Calculated properties

With rVV10, we obtain for a neutral Bi-on-Sb antisite (site 2 of 4) in Bi2Sb4SeTe8 (P3m1) (45-atom cell, from the pure elements) an energy of formation of -0.34 eV. Calculations on the neutral Cu interstitial in GeSi$_{13}$ (No. 146) (28-atom cell, Si-rich) with optB88-vdW (remark: doubtful: it includes the strain energy of another functional's geometry) yield an energy of formation of 2.11 eV. Calculations on a neutral Bi vacancy defect in A15 Nb$_{3}$Bi (32-atom cell, Bi-rich) with PBEsol yield an energy of formation of 4.51 eV. Calculations on a neutral Sc-on-Pt antisite in ScHfPt (Pnma) (24-atom cell, from the pure elements) with r2SCAN yield an energy of formation of 5.13 eV. Calculations on a neutral In vacancy defect in Ag$_{9}$ZnIn$_{2}$ (No. 123) (24-atom cell, from the pure elements) with HSE06 (remark: doubtful: it includes the strain energy of another functional's geometry) yield an energy of formation of 0.78 eV. With PBEsol, we obtain for a neutral Pd-on-Ca antisite in CaYRhPd (F-43m) (32-atom cell, from the pure elements) an energy of formation of 0.68 eV. With rVV10, we obtain for a neutral Pb vacancy defect in PbCdBr$_{2}$I$_{2}$ (No. 12) (36-atom cell, from the pure elements) (remark: doubtful) an energy of formation of 3.79 eV. Calculations on a neutral Zr vacancy defect in ZrIr$_{2}$Cu (No. 123) (32-atom cell, from the pure elements) with r2SCAN+SOC yield an energy of formation of 5.24 eV. With HSE06, we obtain for a neutral Hg vacancy defect in HgGeTe (No. 156) (27-atom cell, from the pure elements) (remark: doubtful: it includes the strain energy of another functional's geometry) an energy of formation of 0.06 eV. Calculations on the neutral H interstitial in Mg$_{2}$OS (No. 59) (32-atom cell, from the pure elements) with OFR2 (remark: doubtful: it includes the strain energy of another functional's geometry) yield an energy of formation of 3.61 eV. Calculations on a neutral Zr vacancy defect (next to 1 C and 5 N) in Zr$_{5}$NbCN$_{5}$ (No. 123) (48-atom cell, from the pure elements) with SevenNet-0 (machine-learned potential) yield an energy of formation of 3.83 eV. With PET-OMat-S (machine-learned potential), we obtain for a neutral Y vacancy (13-fold site) in Y9Al3N2 (P-3m1) (28-atom cell, from the pure elements) an energy of formation of 1.75 eV.